Simulation summary

| Compound | Space group | System | Functional | Remark | Result |
|---|---|---|---|---|---|
| BaAg2MgV2O8 | P-3 | self-trapped electron | DFT-r2SCAN | - | polaron binding energy 0.70 eV; energy level below the conduction band minimum 1.50 eV; distortion energy E_dist 0.80 eV; barrier height for site-to-site hopping 0.25 eV |
| BaP10 | Cmc21 | electron self-trapping | DFT-r2SCAN | no self-trapped carrier was found | polaron binding energy 0.00 eV |
| CsSbPo2 | P21/c | electron self-trapping | r2SCAN+rVV10 | no self-trapped carrier was found | polaron binding energy 0.00 eV |
| strontium thioindate | Fddd | electron self-trapping | r2SCAN+rVV10 | no self-trapped carrier was found | polaron binding energy 0.00 eV |
| CaB2C2 | I4/mcm | self-trapped hole polaron | DFT-r2SCAN | no self-trapped carrier was found | polaron binding energy 0.00 eV |
| SnAg2TeSe2 | Cmc21 | electron self-trapping | r2SCAN+rVV10 | no self-trapped carrier was found | polaron binding energy 0.00 eV |
| SnAg2BaSe4 | I222 | electron self-trapping | r2SCAN+rVV10 | no self-trapped carrier was found | polaron binding energy 0.00 eV |
| PtN2S2 | C2/m | electron self-trapping | r2SCAN+rVV10 | no self-trapped carrier was found | polaron binding energy 0.00 eV |